compound  case  theory  remark  result
otherwise H-terminated Si(110)  band of the Ge-H stretch of GeH bonded to Si (one mode per cell) at the reacting site after the step GeH3* → GeH* + H2(g) (at two bonded surface atoms (Si-GeH3 and Si-H)), 1.3 nm² cell  PBEsol  not checked against measurements; the product may have lower forms; rough, from few k-points  integrated IR absorption intensity per cell, summed over both in-plane polarisations 360 km/mol
a-SiO2 (4.1 OH/nm²)  band of the bend of OH bonded to Si (mixed with the motion of the slab's own bonds; Si-O stretch of OH bonded to Si; one mode per cell) at the reacting site after the step O-H* + SiH2I2 → O-SiH2I* + HI, 1.5 nm² cell  r²SCAN+rVV10  not checked against measurements; one small patch, and a learned potential made the glass; the product may have lower forms  per-cell infrared absorption intensity for light polarized normal to the surface 0.1 km/mol